When trigonal Ni2ZnGaGe (No. 156) is calculated with r2SCAN, the density is 7.98 g/cm³, the energy above competing phases is -11 meV/atom, the cohesive energy is 3.81 eV/atom and the states at Fermi level is 0.28 per eV per atom. We ran r2SCAN+rVV10 on rhombohedral La2TeI2 (No. 166) and found that its energy of formation is -1.73 eV/atom.